DFT results

| formula | space group | system | method | formation energy E_f [eV] |
|---|---|---|---|---|
| Sr4Ir6O19 | I23 | neutral O vacancy, O-rich | DFT (r2SCAN) | 1.06 |
| SrHfO3 | Pnma | neutral O vacancy, O-rich | DFT (r2SCAN) | 7.16 |
| hexagonal Ca3AlN3 | P63/m | neutral vacancy on the N sublattice (VN), N-rich regime | DFT (r2SCAN) | 2.42 |
| Y247 (Y-247) | - | neutral vacancy on the O sublattice (VO), O-rich regime | DFT (r2SCAN) | 1.29 |